When trigonal GaAl2P3 in P3m1 is calculated with PBEsol, the volume is 20.3 Å³/atom.

When monoclinic MnFe6 (100) in C2/m (8.9 Å film) is calculated with PBE, the density of states within about 0.2 eV of the Fermi level is 1.085 states/eV per atom, the spin polarisation near the Fermi level is 9.61 % and the largest spin moment on one atom is 2.724 μB.